r²SCAN+rVV10 run on Al substituting for Cu at the coincidence interface of Al-terminated θ-CuAl2(001) with two sheets of graphene, most stable site, one antisite atom per 1.08 nm², matched at 3:20 surface cells, rotated by 15°, graphene strained by 3.5% and -0.4% (remark: an idealized interface, with no sites tried inside the graphene) finished: shortest Al-Cu bond length at the antisite atom = 2.57 angstrom, d_min(Al-Al) from the antisite atom = 2.63 angstrom, V_Voronoi of the Al antisite atom = 17.2 Å3
r²SCAN run on Al substituting for Cu at the coincidence interface of Al-terminated θ-CuAl2(001) with O-terminated α-quartz SiO2(0001), most stable site, one antisite atom per 1.08 nm², matched at 3:5 surface cells, rotated by 15°, SiO2 strained by 3.5% and -0.4% (remark: an idealized interface, with no sites tried inside the SiO2; the partner has distorted) finished: shortest Al-Cu bond length at the antisite atom = 2.52 angstrom, d_min(Al-Al) from the antisite atom = 2.62 angstrom, shortest Al-O bond length at the antisite atom = 3.28 angstrom, V_Voronoi of the Al antisite atom = 17.8 Å3
r²SCAN run on Al substituting for Cu at the coincidence interface of Al-terminated θ-CuAl2(001) with TiN(001), lowest-energy position, area per antisite 0.72 nm², commensurate at 1:4 surface cells, twist angle of 0°, in-plane strains of 0.3% and 0.3% in TiN (remark: an idealized interface, with no sites tried inside the TiN) finished: shortest Al-Cu bond length at the antisite atom = 2.39 angstrom, d_min(Al-Al) from the antisite atom = 2.57 angstrom, V_Voronoi of the Al antisite atom = 14.2 Å3